DFT results

According to HSE06, a (100) slab of titanium aluminum nitride TiAl3N4 (I4/mmm, No. 139) (10.3 Å thick film) has a work function of 1.87 eV. At the PBEsol level, a (110) film of IrPtGe4 (about 8 Å thick, with Ru for the outermost Ir) shows a work function of 4.71 eV. At the r²SCAN level, the (010) surface of Sc5GaN6 (C2/m) (4.7 Å film) (remark: doubtful) shows a work function of 3.36 eV. According to r²SCAN, a (10-10) slab of Rh2Pt7 intermetallic (P-31m, No. 162) (8.2 Å thick film) has a work function of 5.15 eV.